DFT results

Ti4InSbN2 in P-6m2, no. 187, neutral indium vacancy (VIn), cell size N_atoms = 32 by r2SCAN meta-GGA => density of states within about 0.4 eV of the Fermi energy 0.600 states/eV per atom
Ba2CaRuO6 in Fm-3m, no. 225 by DFT (PBEsol) (remark: not the ground state) => density of states within about 0.4 eV of the Fermi energy 0.413 states/eV per atom, electron spin polarization in an energy window around EF 57.08 %, shear modulus (VRH average) 60.24 GPa, E_VRH 155.2 GPa, elastic constant C11 237.4 GPa, elastic constant C12 64.25 GPa
Pa3As4 in I-43d, no. 220, phosphorus at the arsenic position (PAs), 1-in-16 replacement by r²SCAN+D4+SOC => density of states within about 0.4 eV of the Fermi energy 1.765 states/eV per atom
Y3Ag2Al in P4/mmm, no. 123 by optB88-vdW => density of states within about 0.4 eV of the Fermi energy 0.777 states/eV per atom
Hf2TaS4Se2 in P3m1, no. 156, yttrium at the tantalum position (YTa), 1-in-4 replacement by OFR2 => density of states within about 0.4 eV of the Fermi energy 0.217 states/eV per atom
TiCoPtGa in R3m, Si substituting for Ga, 1 in 8 by r2SCAN meta-GGA => density of states within about 0.4 eV of the Fermi energy 0.228 states/eV per atom, total magnetization of the cell 0.011 Bohr magnetons, largest on-site spin moment 1.705 Bohr magnetons
Au3In4Bi3 in P3m1, no. 156 by WC => density of states within about 0.4 eV of the Fermi energy 0.422 states/eV per atom
MoReSn2S8 in P-6m2, no. 187, aluminum at the tin position (AlSn), dopant: Al, 25% by HSE06+D3(BJ) => density of states within about 0.4 eV of the Fermi energy 0.234 states/eV per atom